K2AgUCl8 (P2/m) by r2SCAN+U → effective mass of holes in a direction inclined at 3° to [101] 2.6 m0, hole effective mass along [010] 8.5 m0, effective mass of holes in a direction inclined at 5° to [10−1] 45 m0
Ca3Ni4P4 (Immm) by r2SCAN → absorption cross section per unit volume of a small sphere in water from 400 to 700 nm 24 μm²/μm³, absorption cross section per unit volume of a small sphere in water from 700 to 1350 nm 8.7 μm²/μm³
C11H12N4O7S (P1) by r2SCAN+rVV10 → E_form -0.21 eV per atom
Sc2RhIn (P4/mmm) by r2SCAN → number of electrons in occupied 5p states per In atom 2.5, centroid of the occupied In 5p PDOS (EF = 0) -2.66 eV